DFT results

1. Sn2GeSb in Cm: DFT (PBEsol) average nearest-neighbor distance at the 5-coordinate Sb site 3.004 angstrom
2. Ta2NbSbO10 in Pm: DFT (PBE) average nearest-neighbor distance at the 5-coordinate Sb site 1.973 angstrom